DD-PBE0 on HSE06 geometries run on C (Fd-3m), Ag on C's site, charge +1, spin 1, about C3v symmetry, nucleus: C with 3 C at 1.50 Å and 1 Ag at 1.90 Å, 3.03 Å from the atom with the most spin finished: isotropic ¹³C hyperfine coupling a = -4.50 MHz, axial ¹³C hyperfine coupling b (A∥ = a + 2b) = -3.66 MHz, net spin on the atom (in its Voronoi cell) = -0.051 electrons